Simulation summary

formula & symmetry & system & theory & remark & result & lab value \\
\hline
ordered PtGe0.5Si0.5 & Pm & Al-for-Si substitution (next to 2 Ge and 6 Pt), 25% Al doping & PBEsol & - & density of states within about 0.4 eV of the Fermi level 0.246 states/eV per atom & - \\
S1 Se7 Ti1 Zr3 & P3m1 & As-for-Se substitution (site 5 of 7), substituted fraction x = 1/21 & PBE+D3(BJ) & - & density of states within about 0.4 eV of the Fermi level 0.276 states/eV per atom & - \\
bcc Fe & - & (110) facet, 5.9 Å thick film & r2SCAN & - & net magnetic moment 2.74 μB per atom & - \\
alpha-Ta2C & P-3m1 & - & PBE & - & density of states within about 0.4 eV of the Fermi level 0.261 states/eV per atom & - \\
Co2 Fe1 Ni1 & P4/mmm & (110) facet, 3.5 Å thick film & MEAM (force field) & - & surface energy 2.13 J/m² & - \\
Ge1 Si2 & C2/m & (100) facet, 5.8 Å thick hydrogen-passivated film & PBEsol & - & distance between the film's outermost nuclei other than H 3.821 Å; shortest distance between two atoms other than H 2.344 Å & - \\
As1 Ga6 N5 & P31m & - & PBEsol & - & volume 12.8 Å³ per atom & - \\
Y4P2Se3 & P-43m & - & PET-MAD-S 1.6 (machine-learned potential) & - & volume 32.0 Å³ per atom & - \\
MoN & P63/mmc & (11-20) surface, 5.7 Å film & LDA & doubtful: it includes the strain energy of another functional's geometry & surface energy 2.87 J/m² & - \\
As2 K2 Ni1 & Cmcm & (100) facet, 9.6 Å thick film & LDA & - & work function 3.16 eV & - \\
ordered Zn0.75Cd0.25Te & P6_3mc & - & PBEsol & - & energy of mixing from CdTe and ZnTe in the P63mc structure 6.250 meV/atom & - \\
rhombohedral LiNbO3 & R3c & Cd-for-Li substitution, substituted fraction x = 1/8 & r2SCAN & - & theoretical widest gap near the Fermi level 3.344 eV; theoretical gap between filled and empty levels 0.000 eV & undoped LiNbO3 (R3c): band gap = 4.0 eV (approximate value) \\
Fe1 Ti1 & R-3m & - & rSCAN & - & density of states within about 0.4 eV of the Fermi level 0.266 states/eV per atom & - \\
Sb4SeTe5 & C2/m & neutral Sb vacancy (next to 3 Se and 3 Te), 30-atom cell & PBE+D3(BJ) & doubtful & net spin moment of the cell 0.000 μB; largest spin moment on one atom 0.000 μB & - \\
W4S7Se & P3m1 & P substituting for Se, 1 in 4 & PBE+D3(BJ) & - & substitution energy 1.22 eV & - \\
rock salt RbBr & - & neutral Rb vacancy, bromine-rich, 32 atoms/cell & PBEsol & doubtful & formation energy 1.14 eV & - \\
Ag1 Au1 Sn2 & P-3m1 & (10-10) facet, 7.4 Å thick film & LDA & - & surface energy 0.85 J/m² & - \\
Hf1 S3 Se1 Sn1 & P3m1 & As-for-S substitution (site 2 of 3), substituted fraction x = 1/12 & PBE+D3(BJ) & doubtful & substitution energy 2.65 eV & - \\
Mo1 Ni1 P2 & P6_3/mmc & - & PBE & - & lattice constant a 3.350 Å; lattice constant c 11.17 Å; density 6.625 g/cm³; mean distance to the nearest neighbour 2.348 Å; shortest distance between two atoms 2.307 Å & - \\
Cu2 Li1 Na1 O4 & P-1 & - & LDA+U & doubtful: it relaxed to a cell whose proportions differ from the given one's by over 8% & mean electron effective mass 1.00 electron masses & - \\
Mo3TlTe3 & P63/m & (0001) surface, 11.4 Å film & PBEsol & - & surface energy 0.90 J/m² & - \\
ordered Sn0.5Ge0.25Si0.25 & P3m1 & - & PBE & without LO-TO splitting & highest zone-center phonon frequency 314 cm⁻¹ & - \\
F1 Ta1 V1 & Cm & - & LDA & - & lowest optical phonon at the zone centre (negative if imaginary) 111.0 cm⁻¹ & - \\
zinc blende SnC & - & neutral C vacancy, supercell size: 32 atoms & PW91 & doubtful: the moment doesn't fit the electron count, so bands are partly filled on this k-mesh & net spin moment of the cell 0.634 μB; largest spin moment on one atom 0.033 μB & - \\